Simulation summary

Calculations on AlSb (F-43m) with C on 3.12% of the Sb sites (5.4×10²⁰ cm⁻³) (periodic array of neutral dopants, at the undoped r2SCAN+rVV10 lattice, no spin-orbit coupling) with r²SCAN (remark: the same calculation in HSE06 missed its lab check) yield a theoretical change in the band gap on doping (between the host-like band edges) of -0.054 eV.

Calculations on a surface Si atom (bonded to 3 Co and 3 Si, and to Cl of the adsorbate; 0.1 Å below the adsorbate-free surface's top heavy atom; one of 3 alike) beside reacted SnCl4 (split into Cl2Sn (on Co and Si) and 2 × Cl (on Co and Si)) on clean Si-Co-Si trilayer-terminated CoSi2(111) (surface concentration Γ = 0.91 nm⁻²) with r2SCAN+rVV10 (remark: other products may be lower) yield a shortest bond length Si-Co of 2.18 Å, a longest bond length Si-Co of 2.24 Å, a shortest bond length Si-Si of 2.51 Å, a longest bond length Si-Si of 2.60 Å and a bond length Si-Cl (to the adsorbate) of 2.24 Å.

Calculations on the ligand transfer F* + AlCl(CH3)2 → CH3* + AlFCl(CH3), which hands CH3 to a top Al atom (originally bonded to 3 O and 3 F; already with 1 CH3 in place of as many F) on fluorinated α-Al2O3(0001), with 15.3 F per nm² (1.37 nm² cell) with RPBE//r2SCAN+rVV10 (remark: not checked against measurements) yield an adsorption energy before reaction (negative if bound) of 0.23 eV and a reaction energy (from the separated reactants to the separated products, in the surface's lowest form found) of 1.45 eV.

With r²SCAN, we obtain for an O atom (bonded to 2 In and 2 Zn; 2.75 Å from the defect) at an O vacancy (charge 0; the missing O was bonded to 1 In and 3 Zn; nearest metals In at 1.8 Å, Zn at 1.9 Å, Zn at 2.1 Å, Zn at 2.7 Å and Zn at 3.7 Å) in amorphous In-Ga-Zn oxide (In:Ga:Zn = 5:1:6) (remark: not checked against measurements; a learned potential made the glass; with the core hole its sign may differ) an initial-state O 1s binding-energy shift (relative to its element's mean in the defect-free film) of 0.42 eV and an initial-state O 1s binding-energy shift (relative to the same atom without the defect) of 0.49 eV.

With r2SCAN+rVV10, we obtain for a Br atom (bonded to O of the surface) of reacted Br2 (split into Br (on Hf) and Br (on O)) on clean (-111)-oriented monoclinic HfO2 surface (surface concentration Γ = 0.76 nm⁻²) (remark: other products may be lower) a bond length Br-O (to the surface) of 1.82 Å and a height above the adsorbate-free surface's top heavy atom of 1.7 Å.

Calculations on the reaction Al(CH3CH(CH2)CH3)Br2* → Al(CH3CH(CH2)CH3)Br* + Br* on Al-terminated D023-ZrAl3(110) with optB88-vdW//rev-vdW-DF2 (remark: the same calculation in rev-vdW-DF2 missed its lab check) yield an activation barrier from the adsorbed reactant of 0.04 eV and an energy of the transition state relative to the gas-phase reactant of -2.16 eV.

Calculations on PH* dissociation to H* and P* on the Rh(100) surface with rev-vdW-DF2 (remark: not checked against measurements) yield a reaction energy (each species adsorbed separately) of -0.41 eV.

Calculations on the band of the Ru-C stretch of CH bonded to two C, Pt and Ru (mixed with the skeletal bend at CH bonded to two C, Pt and Ru; 2 modes per cell) at the reacting site after the step Pt(MeCp)Me3 → C9H15Pt* + H* (Pt(MeCp)Me3 dissociates at a C-H bond of the ring's methyl) on bare Ru(0001) (1.0 nm² cell) with r2SCAN+rVV10 (remark: such values missed their lab check in r2SCAN+rVV10; the product may have lower forms) yield a harmonic wavenumber (intensity-weighted mean) of 331 cm-1 and a harmonic wavenumber with D in place of H of 329 cm-1.

Calculations on an added P atom (bonded to 4 Si at 2.33 to 2.37 Å; 3.2 Å into the Si0.75Ge0.25 from the Si0.75Ge0.25/SiO2 interface at the channel's upper face) at P on Si's site with added H (charge 0; 1.9 Å into the Si0.75Ge0.25 from the Si0.75Ge0.25/SiO2 interface at the channel's upper face) in a stack of HfO2/SiO2 on Si0.75Ge0.25(001) pseudomorphically strained to Si with PBEsol ΔSCF on HSE06 geometries (remark: atoms' shifts narrowly missed their lab check; one small model of the interface; the alloy is an ordered stand-in) yield a core-level P 2p3/2 binding energy (from the valence band maximum of Si0.75Ge0.25, calibrated to one measured line) of 129.86 eV.

With HSE06 + transition-state theory with r2SCAN prefactors, we obtain for hydrogen interstitial (H_i) in amorphous Sn-Zn oxide with Sn:Zn = 1:1 (remark: a learned potential made the glass; the activation energy is too high, to judge by measurements on In-Ga-Zn oxides) a standard deviation over samples of the activation energy of the defect's diffusivity (charge +1, 100 to 400 °C) of 0.14 eV.

With GGA-PBEsol, we obtain for substitutional Cu (for Co) at the B20-CoSi/WC-TaN (001)/(0001) coincidence interface, TaN Ta-terminated (one solute per 1.54 nm² of interface, lattice-matched at 8:21 surface cells with a 0° twist, mismatch strain of -0.5% and -1.5% taken up by TaN) (remark: not checked against measurements; an idealized interface, with no sites tried inside the TaN; the interface was relaxed in a higher electronic state) a segregation energy from a substitutional site in bulk CoSi (negative if bound) (most stable site) of -0.55 eV.

Calculations on the reaction O-ZnEt* + H2O → O-Zn(OH)* + C2H6 (co-reactant's ligand exchange; following O-H* + ZnEt2 → O-ZnEt* + C2H6; the grafted Zn is bonded to one O and one OH of the surface) on hydroxylated rutile SnO2(110) with terminal OH at 4.7 nm⁻² and bridging OH at 4.7 nm⁻² (1.29 nm² simulation cell) with RPBE//r2SCAN+rVV10 (remark: not checked against measurements; other bonds change too; sensitive to the slab's thickness) yield a reaction energy (from the separated reactants to the separated products) of -0.68 eV, a reaction energy (from the separated reactants to the adsorbed products, before desorption) of -0.55 eV and a desorption energy of the gaseous product of -0.13 eV.